Computed values

crystal, case, theory, remark, "log10(k∞,max/s⁻¹) at 200 °C", "log10(k∞,max/s⁻¹) at 300 °C", "log10(k∞,max/s⁻¹) at 400 °C"
gas-phase reaction Si(vinyl)(NMe2)3 → Si(NMe2)3 + vinyl, -, a collision-limit estimate on r2SCAN-D4//PBE0-D3(BJ), not checked against measurements, -22.4, -15.0, -9.9
gas-phase reaction TeH(NMe2) → TeH + NMe2, -, a collision-limit estimate on r2SCAN-D4//PBE0-D3(BJ), not checked against measurements; spin-orbit coupling is treated only roughly, 2.2, 4.9, 6.8
gas-phase reaction MgCp(NHtBu) → MgCp + NHtBu, -, a collision-limit estimate on PBE0-D3(BJ), not checked against measurements, -14.9, -9.0, -4.9
gas-phase reaction HfCp2Cl2 → HfCp2Cl + Cl, -, a collision-limit estimate on r2SCAN-D4//PBE0-D3(BJ), not checked against measurements, -32.2, -23.7, -17.7
the gas-phase reaction Mg(tBu)2 → Mg(tBu) + tBu, -, a collision-limit estimate on CCSD(T)//PBE0-D3(BJ), not checked against measurements, -2.2, 1.7, 4.4
the gas-phase reaction HfF → Hf + F, -, a collision-limit estimate on ωB97M(2)//PBE0-D3(BJ), not checked against measurements; spin-orbit coupling is treated only roughly, -56.6, -44.0, -35.2
gas-phase reaction SbCl2(NEtMe) → SbCl2 + NEtMe, -, a collision-limit estimate on ωB97M(2)//PBE0-D3(BJ), not checked against measurements, -7.3, -2.6, 0.7
the gas-phase reaction Ni(CO)3(PH3) → Ni(CO)2(PH3) + CO, -, a collision-limit estimate on CCSD(T)//PBE0-D3(BJ), not checked against measurements; the program warned about an electronic state, 4.2, 6.7, 8.4
gas-phase reaction HfMe(OMe)3 → Hf(OMe)3 + Me, -, a collision-limit estimate on r2SCAN-D4//PBE0-D3(BJ), not checked against measurements, -13.1, -7.4, -3.3
gas-phase reaction InCl(NH2)2 → InCl(NH2) + NH2, -, a collision-limit estimate on PBE0-D3(BJ), not checked against measurements, -12.5, -7.1, -3.3
gas-phase reaction LaCp2H → LaCp2 + H, -, a collision-limit estimate on PBE0-D3(BJ), not checked against measurements, -14.7, -9.4, -5.7
gas-phase reaction BH2(vinyl) → BH2 + vinyl, -, a collision-limit estimate on ωB97M-V//PBE0-D3(BJ), not checked against measurements, -36.2, -26.6, -19.9
gas-phase reaction Mo(MeCp)(CO)2(NO) → Mo(MeCp)(CO)(NO) + CO, -, a collision-limit estimate on ωB97M(2)//PBE0-D3(BJ), not checked against measurements, -5.1, -1.0, 1.8
gas-phase reaction Ti(OtBu)4 → Ti(OtBu)3 + OtBu, -, a collision-limit estimate on r2SCAN-D4//PBE0-D3(BJ), not checked against measurements, -23.3, -15.3, -9.7
the gas-phase reaction NI3 → NI2 + I, -, a collision-limit estimate on ωB97M(2)//PBE0-D3(BJ), not checked against measurements, 5.3, 7.3, 8.7
the gas-phase reaction HfF(NMe2)3 → Hf(NMe2)3 + F, -, a collision-limit estimate on CCSD(T)//PBE0-D3(BJ), not checked against measurements, -58.5, -45.3, -36.0
gas-phase reaction TaOF3 → TaOF2 + F, -, a collision-limit estimate on ωB97M-V//PBE0-D3(BJ), not checked against measurements, -51.0, -39.0, -30.6
the gas-phase reaction Hf(NH2)2(NMe2)2 → Hf(NH2)2(NMe2) + NMe2, -, a collision-limit estimate on PBE0-D3(BJ), not checked against measurements, -21.2, -14.1, -9.2
gas-phase reaction TaCl2(NMe2)3 → TaCl2(NMe2)2 + NMe2, -, a collision-limit estimate on CCSD(T)//PBE0-D3(BJ), not checked against measurements, -13.0, -7.4, -3.5
gas-phase reaction Y(OEt)3 → Y(OEt)2 + OEt, -, a collision-limit estimate on PBE0-D3(BJ), not checked against measurements, -29.2, -20.8, -14.9
gas-phase reaction PCl3 → PCl2 + Cl, -, a collision-limit estimate on ωB97M-V//PBE0-D3(BJ), "not checked against measurements; may be wrong, to judge by measurements", -18.6, -12.4, -8.0
gas-phase reaction CoCp(CO)(SMe2) → CoCp(SMe2) + CO, -, a collision-limit estimate on ωB97M(2)//PBE0-D3(BJ), not checked against measurements; far from the other functionals; a ground state's spin is unsure, -12.8, -7.1, -3.2
the gas-phase reaction GaMe3(NH3) → GaMe3 + NH3, -, a collision-limit estimate on CCSD(T)//PBE0-D3(BJ), not checked against measurements, 9.9, 11.1, 11.9
gas-phase reaction GeCl3(SMe) → GeCl3 + SMe, -, a collision-limit estimate on PBE0-D3(BJ), not checked against measurements, -13.1, -7.5, -3.6
the gas-phase reaction SiH3(NEt2) → SiH3 + NEt2, -, a collision-limit estimate on CCSD(T)//PBE0-D3(BJ), not checked against measurements, -22.2, -15.0, -10.1
gas-phase reaction SnCpCl3 → SnCl3 + Cp, -, a collision-limit estimate on ωB97M(2)//PBE0-D3(BJ), not checked against measurements, -5.6, -1.2, 1.9
gas-phase reaction BCl2(OtBu) → BCl(OtBu) + Cl, -, a collision-limit estimate on ωB97M(2)//PBE0-D3(BJ), not checked against measurements, -37.0, -27.5, -20.8
gas-phase reaction GeMe3Et → GeMe2Et + Me, -, a collision-limit estimate on PBE0-D3(BJ), not checked against measurements, -17.4, -11.1, -6.7
the gas-phase reaction [InCl2(OEt)]2 → 2 InCl2(OEt), -, a collision-limit estimate on PBE0-D3(BJ), not checked against measurements, -5.1, -0.7, 2.5
the gas-phase reaction HfBr → Hf + Br, -, a collision-limit estimate on CCSD(T)//PBE0-D3(BJ), not checked against measurements; spin-orbit coupling is treated only roughly, -29.9, -22.1, -16.7
gas-phase reaction InF3(NCMe) → InF3 + MeCN, NCMe: acetonitrile, a collision-limit estimate on ωB97M(2)//PBE0-D3(BJ), not checked against measurements, 4.8, 6.9, 8.3
the gas-phase reaction SiH3(dmp) → SiH3 + dmp, dmp: 3-dimethylaminopropyl, a collision-limit estimate on ωB97M(2)//PBE0-D3(BJ), not checked against measurements, -20.6, -13.5, -8.6